Computed values

gas-phase ion-pair formation e⁻ + SiH3CH2SiH2Me → CH3SiH2CH2SiH2⁺ (rearranged) + H⁻ + e⁻, parent molecule: 1,3-disilabutane by PBE0-D3(BJ)//ωB97X-D3(BJ) (remark: not checked against measurements) → thermochemical threshold Eth(0 K) 9.38 eV